DFT results

Within HSE06 on r2SCAN geometries, an In atom (neighbours O at 2.02, 2.07, 2.11 and 2.17 Å; nearest metal Zn at 3.25 Å; 4.5 Å from the defect) at an O vacancy (charge +1; the missing O was bonded to 1 Ga and 3 Zn; nearest metals Ga at 1.8 Å, Zn at 2.5 Å, Zn at 2.5 Å, Zn at 2.7 Å and Zn at 3.7 Å) in low-density amorphous InGaZnO4 (5.24 g/cm³) (remark: not checked against measurements; a learned potential made the glass; this method's Ga and In couplings were 30 to 70% too small in two measured radicals; the isotropic part lacks core polarization; this form is never the stable one in HSE06) is found to have an A_iso(¹¹⁵In) of 52.9 MHz, a principal hyperfine parameter Aii of ¹¹⁵In (smallest in magnitude) of 51.7 MHz, a ¹¹⁵In A-tensor principal value (middle by absolute value) of 52.0 MHz and a largest-magnitude principal value of the ¹¹⁵In hyperfine tensor of 55.1 MHz.